Q: What does DFT-r2SCAN give for an O atom (bonded to 2 Ga and 1 Zn at 1.86 to 2.04 Å) in low-density amorphous InGaZnO4 (5.24 g/cm³) (pristine, quenched model 4) (remark: such values missed their lab check; a learned potential made the glass)?
A: The quadrupole coupling C_Q of ¹⁷O is 6.23 MHz and the field-gradient asymmetry η is 0.31.